amorphous InGaZnO4 of low density (5.24 g/cm³), O atom (bonded to 1 Ga and 2 Zn; to 1 In, 1 Ga and 1 Zn without the defect; 3.29 Å from the defect) at an O vacancy holding one H (charge -1; as H on metal; the missing O was bonded to 1 In, 1 Ga and 1 Zn; nearest metals In at 1.5 Å, Ga at 1.7 Å, Zn at 1.9 Å, Zn at 3.4 Å and Zn at 3.4 Å) by r²SCAN (remark: not checked against measurements; a learned potential made the glass; metals trap two of the electrons, and in HSE06 such forms are almost never as stable as charge +1; without the cell's charged background, about 0.2 eV higher per unit of positive charge; with the core hole its sign may differ) → O 1s binding energy shift in the initial-state approximation, relative to the O mean in the pristine film -0.60 eV, ΔE_B(O 1s, initial state) with respect to the same site in the defect-free cell -0.19 eV